Task: estimate the r²SCAN+rVV10 result for the etch reaction LaCl3(s) + 2 pyridine(g) → LaCl3(py)2(g) (py = pyridine) of LaCl3 bulk phase (P63/m).
Answer: net reaction energy per atom removed 1.03 eV

Task: estimate the HSE06-D3(BJ)//r²SCAN+rVV10 result for the reaction Zr* + 4 F* + CH3CN(g) → Zr vacancy + ZrF4(CH3CN)(g) at a top Zr atom (originally bonded to 6 F) on β-ZrF4(100) (1.54 nm² cell) (remark: not checked against measurements).
Answer: net reaction energy per atom removed 2.35 eV

Task: estimate the RPBE//r²SCAN+rVV10 result for the reaction In* + 3 F* + 2 Al(CH3)3(g) → In vacancy + InF(CH3)2(g) + 2 AlF(CH3)2(g) at a top In atom (originally bonded to 3 O and 3 F) on fluorinated bixbyite In2O3(111), with 3.4 F per nm² (1.78 nm² cell) (remark: r2SCAN+rVV10 missed its lab check on which materials etch).
Answer: net reaction energy per atom removed 1.06 eV

Task: estimate the rev-vdW-DF2//r²SCAN+rVV10 result for the reaction Al* + 3 F* + HCOOH(g) → Al vacancy + AlF2(HCOO)(g) + HF(g) at a top Al atom (originally bonded to 3 O and 3 F) on fluorinated α-Al2O3(0001) with 15.3×10¹⁴ F/cm² (1.37 nm² cell) (remark: r2SCAN+rVV10 missed its lab check on which materials etch).
Answer: net reaction energy per atom removed 3.75 eV

Task: estimate the HSE06-D3(BJ)//r²SCAN+rVV10 result for the reaction Al* + 3 F* + 2 Hacac(g) → Al vacancy + AlF(acac)2(g) + 2 HF(g) at a top Al atom (originally bonded to 5 F) on α-phase AlF3(11-20) (1.39 nm² cell) (remark: r2SCAN+rVV10 missed its lab check on which materials etch).
Answer: net reaction energy per atom removed 2.81 eV

Task: estimate the RPBE//r²SCAN+rVV10 result for the reaction Zn* + 2 F* + 2 pyridine(g) → Zn vacancy + ZnF2(py)2(g) (py = pyridine) at a top Zn atom (originally bonded to 5 F) on ZnF2 (110) (1.65 nm² cell) (remark: not checked against measurements).
Answer: net reaction energy per atom removed 0.56 eV

Task: estimate the RPBE//r²SCAN+rVV10 result for the reaction Zn* + 2 HCl(g) + THF(g) → Zn vacancy holding 2 H + ZnCl2(THF)(g) at a top Zn atom (originally bonded to 3 O) on bare wurtzite ZnO(10-10) (1.34 nm² cell) (remark: not checked against measurements).
Answer: net reaction energy per atom removed -1.97 eV

Task: estimate the HSE06-D3(BJ)//r²SCAN+rVV10 result for the reaction Hf* + 4 F* + 3 Hacac(g) → Hf vacancy + HfF(acac)3(g) + 3 HF(g) at a top Hf atom (originally bonded to 5 F and 1 O) on amorphous HfO2 with 6.7 F/nm² (1.19 nm² cell) (remark: r2SCAN+rVV10 missed its lab check on which materials etch; one patch of a glass that a learned potential made; the surface is metastable, as it has a lower form).
Answer: net reaction energy per atom removed 3.74 eV

Task: estimate the ωB97M-V//r²SCAN+rVV10 result for the etch reaction InF3(s) + 3 Hacac(g) → In(acac)3(g) + 3 HF(g) of InF3 bulk phase (R-3c) (remark: only r2SCAN+rVV10 has a lab check's verdict).
Answer: net reaction energy per atom removed 1.70 eV

Q: What does r²SCAN+rVV10 give for the etch reaction ZnCl2(s) + 2 Hacac(g) → Zn(acac)2(g) + 2 HCl(g) of ZnCl2 bulk phase (Pna21)?
A: The net reaction energy per atom removed is 1.83 eV.

Task: estimate the RPBE//r²SCAN+rVV10 result for the reaction Zr* + 4 HCOOH(g) → Zr vacancy holding 4 H + Zr(HCOO)4(g) at a top Zr atom (originally bonded to 6 O) on unmodified (-111) face of monoclinic-phase ZrO2 (1.33 nm² cell) (remark: r2SCAN+rVV10 missed its lab check on which materials etch).
Answer: net reaction energy per atom removed -0.93 eV

Q: What does RPBE//r²SCAN+rVV10 give for the reaction Cu* + 2 HCl(g) + 2 N2H4(g) → CuCl2(N2H4)2(g) + H2(g) at the added Cu atom (originally bonded to 3 Cu) on Cu(111) surface with an adatom (1.37 nm² cell) (remark: not checked against measurements)?
A: The net reaction energy per atom removed is -1.35 eV.